* Cs2TlSbCl6 (No. 225): HSE06 net magnetic moment μ 0.00 μ_B/atom
* Rb2AsCl5 (No. 107): r2SCAN+rVV10 (remark: with a line 96% as strong at 159 cm⁻¹) position of the strongest Raman peak between 120 and 400 cm⁻¹ 186 cm^-1